Simulation summary

With scalar-relativistic CCSD(T), we obtain for a two-atom system of uncharged P and Ir in free space (lowest potential curve found, separated-atom asymptote set to zero) (remark: not checked against measurements; lacks spin-orbit coupling, which matters here) an interaction energy at a separation of 0.9 Å of 199.5 eV, an interaction energy at a separation of 1 Å of 122.5 eV, an interaction energy at a separation of 1.1 Å of 74.69 eV, an interaction energy at a separation of 1.2 Å of 44.49 eV, an interaction energy at a separation of 1.3 Å of 25.32 eV and an interaction energy at a separation of 1.4 Å of 13.20 eV.
With scalar-relativistic Hartree-Fock, we obtain for a two-atom system of uncharged Na and Sn in free space (lowest potential curve found, separated-atom asymptote set to zero) (remark: not checked against measurements) an interaction energy at a separation of 0.25 Å of 6115.8 eV, an interaction energy at a separation of 0.3 Å of 4042.4 eV, an interaction energy at a separation of 0.35 Å of 2823.7 eV, an interaction energy at a separation of 0.4 Å of 2020.1 eV, an interaction energy at a separation of 0.45 Å of 1458.0 eV and an interaction energy at a separation of 0.5 Å of 1070.4 eV.
Calculations on an isolated pair of neutral Sn and Pb atoms (lowest electronic state found, relative to the separate atoms) with scalar-relativistic LDA (remark: not checked against measurements; lacks spin-orbit coupling, which matters here) yield an interaction energy at a separation of 1.2 Å of 141.7 eV, an interaction energy at a separation of 1.3 Å of 90.51 eV, an interaction energy at a separation of 1.4 Å of 57.90 eV, an interaction energy at a separation of 1.5 Å of 36.87 eV, an interaction energy at a separation of 1.6 Å of 23.15 eV and an interaction energy at a separation of 1.8 Å of 8.153 eV.
Calculations on a two-atom system of uncharged Cl and Tl in free space (lowest potential curve found, separated-atom asymptote set to zero) with scalar-relativistic CCSD(T) (remark: not checked against measurements; lacks spin-orbit coupling, which matters here) yield an interaction energy at a separation of 1 Å of 157.6 eV, an interaction energy at a separation of 1.1 Å of 102.9 eV, an interaction energy at a separation of 1.2 Å of 67.93 eV, an interaction energy at a separation of 1.3 Å of 44.75 eV, an interaction energy at a separation of 1.4 Å of 28.97 eV and an interaction energy at a separation of 1.5 Å of 18.12 eV.
Calculations on a two-atom system of uncharged Cr and Sn in free space (lowest potential curve found, separated-atom asymptote set to zero) with scalar-relativistic ωB97M-V (remark: not checked against measurements) yield an interaction energy at a separation of 1.3 Å of 47.00 eV, an interaction energy at a separation of 1.4 Å of 30.68 eV, an interaction energy at a separation of 1.5 Å of 20.02 eV, an interaction energy at a separation of 1.6 Å of 12.91 eV, an interaction energy at a separation of 1.8 Å of 5.012 eV and an interaction energy at a separation of 2 Å of 1.455 eV.
With scalar-relativistic LDA, we obtain for a two-atom system of uncharged He and Zr in free space (lowest potential curve found, separated-atom asymptote set to zero) (remark: not checked against measurements) an interaction energy at a separation of 2.2 Å of -0.053 eV and an interaction energy at a separation of 2.4 Å of -0.020 eV.
Calculations on an isolated pair of neutral Ge and Tc atoms (lowest electronic state found, relative to the separate atoms) with scalar-relativistic Hartree-Fock (remark: not checked against measurements) yield an interaction energy at a separation of 0.3 Å of 8683.2 eV, an interaction energy at a separation of 0.35 Å of 5828.2 eV, an interaction energy at a separation of 0.4 Å of 4037.7 eV, an interaction energy at a separation of 0.45 Å of 2912.5 eV, an interaction energy at a separation of 0.5 Å of 2133.0 eV and an interaction energy at a separation of 0.6 Å of 1117.5 eV.
With scalar-relativistic MP2, we obtain for a two-atom system of uncharged Pd and Ta in free space (lowest potential curve found, separated-atom asymptote set to zero) (remark: not checked against measurements; lacks spin-orbit coupling, which matters here) an interaction energy at a separation of 1.8 Å of -0.135 eV.
With scalar-relativistic ωB97M-V, we obtain for a two-atom system of uncharged H and Fe in free space (lowest potential curve found, separated-atom asymptote set to zero) (remark: not checked against measurements) an interaction energy at a separation of 1.2 Å of -0.846 eV and an interaction energy at a separation of 1.3 Å of -1.557 eV.
With scalar-relativistic PBE0, we obtain for a two-atom system of uncharged I and Tl in free space (lowest potential curve found, separated-atom asymptote set to zero) (remark: not checked against measurements; lacks spin-orbit coupling, which matters here) an interaction energy at a separation of 1.2 Å of 154.1 eV, an interaction energy at a separation of 1.3 Å of 101.1 eV, an interaction energy at a separation of 1.4 Å of 66.87 eV, an interaction energy at a separation of 1.5 Å of 44.39 eV, an interaction energy at a separation of 1.6 Å of 29.30 eV and an interaction energy at a separation of 1.8 Å of 11.91 eV.
With scalar-relativistic LDA, we obtain for an isolated pair of neutral He atoms (lowest electronic state found, relative to the separate atoms) (remark: the same calculation in r2SCAN missed its lab check on noble gases' repulsion below 80 eV) an interaction energy at a separation of 0.25 Å of 88.17 eV, an interaction energy at a separation of 0.3 Å of 64.95 eV, an interaction energy at a separation of 0.35 Å of 50.25 eV, an interaction energy at a separation of 0.4 Å of 39.73 eV, an interaction energy at a separation of 0.45 Å of 32.06 eV and an interaction energy at a separation of 0.5 Å of 26.21 eV.
With scalar-relativistic LDA, we obtain for a two-atom system of uncharged I and Hf in free space (lowest potential curve found, separated-atom asymptote set to zero) (remark: not checked against measurements; lacks spin-orbit coupling, which matters here) an interaction energy at a separation of 1.8 Å of 8.448 eV, an interaction energy at a separation of 2 Å of 0.838 eV, an interaction energy at a separation of 2.2 Å of -2.605 eV and an interaction energy at a separation of 2.4 Å of -3.970 eV.
With scalar-relativistic r2SCAN, we obtain for a two-atom system of uncharged Zr and Rh in free space (lowest potential curve found, separated-atom asymptote set to zero) (remark: not checked against measurements) an interaction energy at a separation of 0.3 Å of 10689.7 eV, an interaction energy at a separation of 0.35 Å of 7288.6 eV, an interaction energy at a separation of 0.4 Å of 5145.9 eV, an interaction energy at a separation of 0.45 Å of 3611.8 eV, an interaction energy at a separation of 0.5 Å of 2609.6 eV and an interaction energy at a separation of 0.6 Å of 1474.7 eV.
With scalar-relativistic MP2, we obtain for a two-atom system of uncharged K and Ru in free space (lowest potential curve found, separated-atom asymptote set to zero) (remark: not checked against measurements) an interaction energy at a separation of 0.3 Å of 5886.8 eV, an interaction energy at a separation of 0.35 Å of 4050.4 eV, an interaction energy at a separation of 0.4 Å of 2807.4 eV, an interaction energy at a separation of 0.45 Å of 2014.1 eV, an interaction energy at a separation of 0.5 Å of 1485.8 eV and an interaction energy at a separation of 0.6 Å of 857.7 eV.
Calculations on a two-atom system of uncharged Ni and Nb in free space (lowest potential curve found, separated-atom asymptote set to zero) with scalar-relativistic ωB97M-V (remark: not checked against measurements) yield an interaction energy at a separation of 0.25 Å of 11597.1 eV, an interaction energy at a separation of 0.3 Å of 7463.2 eV, an interaction energy at a separation of 0.35 Å of 4993.1 eV, an interaction energy at a separation of 0.4 Å of 3478.8 eV, an interaction energy at a separation of 0.45 Å of 2477.0 eV and an interaction energy at a separation of 0.5 Å of 1808.4 eV.
With scalar-relativistic LDA, we obtain for a two-atom system of uncharged N and Rb in free space (lowest potential curve found, separated-atom asymptote set to zero) (remark: not checked against measurements) an interaction energy at a separation of 0.15 Å of 8677.7 eV, an interaction energy at a separation of 0.2 Å of 5025.8 eV, an interaction energy at a separation of 0.25 Å of 3249.2 eV, an interaction energy at a separation of 0.3 Å of 2177.1 eV, an interaction energy at a separation of 0.35 Å of 1490.3 eV and an interaction energy at a separation of 0.4 Å of 1049.0 eV.
With scalar-relativistic PBE0, we obtain for a two-atom system of uncharged Zn and Mo in free space (lowest potential curve found, separated-atom asymptote set to zero) (remark: not checked against measurements) an interaction energy at a separation of 2.2 Å of 0.668 eV, an interaction energy at a separation of 2.4 Å of -0.023 eV and an interaction energy at a separation of 2.6 Å of -0.288 eV.
Calculations on a two-atom system of uncharged Li and Al in free space (lowest potential curve found, separated-atom asymptote set to zero) with scalar-relativistic MP2 (remark: not checked against measurements) yield an interaction energy at a separation of 0.6 Å of 88.90 eV, an interaction energy at a separation of 0.7 Å of 54.21 eV, an interaction energy at a separation of 0.8 Å of 34.52 eV, an interaction energy at a separation of 0.9 Å of 23.06 eV, an interaction energy at a separation of 1 Å of 16.13 eV and an interaction energy at a separation of 1.1 Å of 11.71 eV.
With scalar-relativistic Hartree-Fock, we obtain for a two-atom system of uncharged H and C in free space (lowest potential curve found, separated-atom asymptote set to zero) (remark: not checked against measurements) an interaction energy at a separation of 0.05 Å of 1334.5 eV, an interaction energy at a separation of 0.07 Å of 868.2 eV, an interaction energy at a separation of 0.1 Å of 536.3 eV, an interaction energy at a separation of 0.125 Å of 391.1 eV, an interaction energy at a separation of 0.15 Å of 299.3 eV and an interaction energy at a separation of 0.2 Å of 191.1 eV.
Calculations on a two-atom system of uncharged H and La in free space (lowest potential curve found, separated-atom asymptote set to zero) with scalar-relativistic MP2 (remark: not checked against measurements; less sure, as one determinant describes the pair poorly) yield an interaction energy at a separation of 0.1 Å of 3817.5 eV and an interaction energy at a separation of 0.125 Å of 2651.7 eV.
Calculations on a two-atom system of uncharged Si and Zr in free space (lowest potential curve found, separated-atom asymptote set to zero) with scalar-relativistic MP2 (remark: not checked against measurements) yield an interaction energy at a separation of 1.2 Å of 45.82 eV, an interaction energy at a separation of 1.3 Å of 29.11 eV, an interaction energy at a separation of 1.4 Å of 18.13 eV, an interaction energy at a separation of 1.5 Å of 10.92 eV, an interaction energy at a separation of 1.6 Å of 6.139 eV and an interaction energy at a separation of 1.8 Å of 0.452 eV.
Calculations on a two-atom system of uncharged Ne and Ti in free space (lowest potential curve found, separated-atom asymptote set to zero) with scalar-relativistic LDA (remark: not checked against measurements) yield an interaction energy at a separation of 1.5 Å of 4.264 eV, an interaction energy at a separation of 1.6 Å of 2.574 eV, an interaction energy at a separation of 1.8 Å of 0.927 eV, an interaction energy at a separation of 2 Å of 0.320 eV, an interaction energy at a separation of 2.2 Å of 0.073 eV and an interaction energy at a separation of 2.4 Å of -0.008 eV.
Calculations on a two-atom system of uncharged Sc and Mo in free space (lowest potential curve found, separated-atom asymptote set to zero) with scalar-relativistic MP2 (remark: not checked against measurements) yield an interaction energy at a separation of 0.4 Å of 2896.0 eV, an interaction energy at a separation of 0.45 Å of 2075.1 eV, an interaction energy at a separation of 0.5 Å of 1528.2 eV, an interaction energy at a separation of 0.6 Å of 875.6 eV, an interaction energy at a separation of 0.7 Å of 521.0 eV and an interaction energy at a separation of 0.8 Å of 304.7 eV.
With scalar-relativistic CCSD(T), we obtain for a two-atom system of uncharged Nb and Ba in free space (lowest potential curve found, separated-atom asymptote set to zero) (remark: not checked against measurements) an interaction energy at a separation of 0.9 Å of 416.9 eV, an interaction energy at a separation of 1 Å of 275.9 eV, an interaction energy at a separation of 1.1 Å of 184.4 eV, an interaction energy at a separation of 1.2 Å of 124.0 eV, an interaction energy at a separation of 1.3 Å of 83.49 eV and an interaction energy at a separation of 1.4 Å of 55.40 eV.